Computed values

Crystal, Space group, Case, Method, Remark, Result
Ca2O8Ti3, C2/m, "(110) facet, 10.4 Å thick layer", hybrid DFT (HSE06), -, CBM depth below vacuum 2.37 eV
AgTi2, I4/mmm, "Pb_Ag center, 1 in every 9 substituted", DFT (r2SCAN), -, substitutional energy 0.09 eV
CdHg3MgTe5, Imm2, "(010) facet, 9.2 Å thick layer", hybrid DFT (HSE06), -, ionisation energy 5.60 eV
UMn4P2, P42/mnm, "(001) surface, 7.1 Å film", DFT (PBEsol), -, DOS near E_F (about ±0.2 eV) 1.346 states/eV per atom; near-E_F spin polarization 23.80 %; highest spin moment of any atom 2.330 Bohr magnetons
Hf5MnRh4, P4/mmm, "(110) facet, 9.0 Å thick layer", DFT (r2SCAN), doubtful, surface formation energy 1.64 J m⁻²
AlPt5Zn2, Pbam, "(100) facet, 5.4 Å thick layer", DFT (r2SCAN), -, electron work function 4.85 eV
ErAgSi, P-62m, -, DFT (PBEsol), -, DOS near E_F (about ±0.2 eV) 2.556 states/eV per atom; near-E_F spin polarization -86.11 %; highest spin moment of any atom 2.628 Bohr magnetons
AlGaNiO4, Imma, "Cd_Ga center, 1 in every 4 substituted", DFT (r2SCAN), not the ground state, "unit cell dimension a 5.764 Å; b 5.788 Å; c 8.316 Å; doped-site bond distance d_avg, averaged over the 4 nearest neighbours 2.096 Å; ΔV/V (per-atom volumes) 2.906 %"